First-principles data

Task: estimate the r²SCAN result for Pd2As (space group P-62m) (relaxed using the r2SCAN functional).
Answer: v_F (Fermi-surface average) 4.88 ×10⁵ m/s

Task: estimate the PBEsol result for YPtP (space group P-6m2) (relaxed using the r2SCAN functional).
Answer: v_F (Fermi-surface average) 6.20 ×10⁵ m/s

Q: What does HSE06 give for ScRu2 (space group P63/mmc) (r2SCAN structure)?
A: The v_F (Fermi-surface average) is 4.22 ×10⁵ m/s.

Task: estimate the r²SCAN + SOC result for LaAu (space group Cmcm) (r2SCAN-relaxed structure, a < c < b).
Answer: v_F (Fermi-surface average) 5.27 ×10⁵ m/s

Q: What does r²SCAN + SOC give for NbIr (space group Pmma) (crystal structure from r²SCAN, cell edges b, c, a in order of increasing length)?
A: The v_F (Fermi-surface average) is 4.86 ×10⁵ m/s.

Task: estimate the PBEsol result for LaNiSn (space group Pnma) (crystal structure from r²SCAN, cell edges b, c, a in order of increasing length).
Answer: v_F (Fermi-surface average) 3.05 ×10⁵ m/s

Task: estimate the HSE06 result for ZrRhGa (space group P-62m) (r2SCAN structure).
Answer: v_F (Fermi-surface average) 4.64 ×10⁵ m/s

Q: What does LAK give for ZrRhGe (space group Pnma) (r2SCAN-relaxed structure, b < a < c)?
A: The v_F (Fermi-surface average) is 3.26 ×10⁵ m/s.